We ran DFT (r2SCAN) on the (010) surface of Ga3AlN4 (Pmn21) and found that its surface energy is 1.89 J/m².
We ran DFT (r2SCAN) on the (201) surface of LaCO (C2/m) and found that its surface energy is 0.63 J/m².
We ran DFT (r2SCAN) on BaMg2O3 (110) (Cmc21) and found that its surface energy is 0.91 J/m².
We ran DFT (r2SCAN) on ScNi27Si26 (110) (Pm-3m) (spin-paired calculation) (remark: perhaps lowered by a distortion) and found that its surface energy is 0.59 J/m².
We ran DFT (r2SCAN) on Sr6In2N (100) (Fm-3m) and found that its surface energy is 0.51 J/m².
When Mo11NiSi24 (1-10) (P1) (spin-paired calculation) is calculated with DFT (r2SCAN), the surface energy is 1.78 J/m².
We ran DFT (r2SCAN) on Ba3Zr2S7 (001) (I4/mmm) and found that its surface energy is 0.37 J/m².
We ran DFT (r2SCAN) on Fe7Ni2 (01-12) (P-3m1) and found that its surface energy is 2.45 J/m².
We ran r2SCAN+rVV10 on TaVC (01-11) (P3m1) and found that its surface energy is 2.89 J/m².
We ran r2SCAN+rVV10 on Sc3MgIn (151) (Cmcm) and found that its surface energy is 1.33 J/m².
We ran r2SCAN+rVV10 on SrPd2Bi2 (11-2) (P21/m) and found that its surface energy is 0.84 J/m².
When La9In4 (121) (I4/m) is calculated with DFT (r2SCAN), the surface energy is 0.87 J/m².
We ran r2SCAN+rVV10 on the (01-12) surface of CaSiF6 (R-3) and found that its surface energy is 0.50 J/m².
When the (111) surface of W2N3 (Cm) is calculated with r2SCAN+rVV10, the surface energy is 2.64 J/m².
We ran DFT (LDA) on LaPdIn2 (021) (Cmcm) and found that its surface energy is 1.07 J/m².
We ran r2SCAN+rVV10 on OsVTe3 (301) (P21/m) and found that its surface energy is 0.29 J/m².
When CaMg8Pd4 (321) (I4/mmm) is calculated with DFT (r2SCAN), the surface energy is 0.99 J/m².
When the (001) surface of La3Pt4In7 (C2/m) is calculated with DFT (r2SCAN), the surface energy is 0.93 J/m².
When Mg3IrO6 (21-34) (R-3) is calculated with DFT (r2SCAN), the surface energy is 1.39 J/m².
When Ta2Cr2C3 (0001) (R-3m) is calculated with DFT (r2SCAN), the surface energy is 1.58 J/m².
We ran DFT (r2SCAN) on Nd2Co13Ru4 (01-12) (R3m) and found that its surface energy is 2.08 J/m².
We ran DFT-PBEsol on Sc5Pb3 (0001) (P63/mcm) and found that its surface energy is 1.13 J/m².
When WN2 (10-12) (P6422) is calculated with DFT (r2SCAN) (remark: may be polar), the surface energy is 1.45 J/m².
We ran DFT (r2SCAN) on NdFe5Ga7 (011) (Imm2) and found that its surface energy is 1.57 J/m².
When MgZnSnO4 (110) (Imma) is calculated with DFT (r2SCAN) (remark: may be polar), the surface energy is 1.80 J/m².
When SrCaTi2O6 (100) (Pmc21) is calculated with DFT (r2SCAN), the surface energy is 1.24 J/m².
When AgZnInSe3 (021) (C2221) is calculated with r2SCAN+rVV10 (remark: perhaps lowered by a distortion), the surface energy is 0.52 J/m².
When MoB3 (10-11) (R-3m) is calculated with DFT-PBEsol, the surface energy is 2.95 J/m².
We ran r2SCAN+rVV10 on Tl2S3 (0001) (R-3m) and found that its surface energy is 0.18 J/m².
When Cu2Ga2Te3S (20-1) (C2) is calculated with DFT (r2SCAN), the surface energy is 0.42 J/m².
We ran DFT (r2SCAN) on V2WOs (111) (Fm-3m) and found that its surface energy is 3.67 J/m².
We ran DFT (r2SCAN) on aluminate sodalite Sr4Al6O12S (100) (remark: perhaps lowered by a distortion) and found that its surface energy is 1.55 J/m².